Task: estimate the r2SCAN meta-GGA result for triclinic AgCaP3O9 in P-1, No. 2.
Answer: hole mass 21° off [01−1] 6.2 m_e, hole mass 17° off [011] 8.3 m_e and m_h at 7° to the (100) plane normal 20 m_e

Task: estimate the r2SCAN meta-GGA result for rhombohedral Ni7Mg3B2 in R-3m, No. 166.
Answer: mean atoms-in-molecules (AIM) charge on Mg 1.60 e, mean atoms-in-molecules (AIM) charge on Ni -0.61 e and mean atoms-in-molecules (AIM) charge on B -0.26 e

Task: estimate the r2SCAN meta-GGA result for hexagonal Ru6Nb7B8 in P6/m, No. 175.
Answer: volume-normalized absorption cross section of a small nanosphere in water (400–700 nm) 8.3 μm²/μm³ and volume-normalized absorption cross section of a small nanosphere in water (700–1350 nm) 2.8 μm²/μm³

Q: What does r2SCAN+U give for monoclinic Ni2F5 in C2/m, No. 12?
A: The resistivity × MFP, worst axis is 93.7 ×10⁻¹⁶ Ω m² and the current spin polarisation P is 100 %.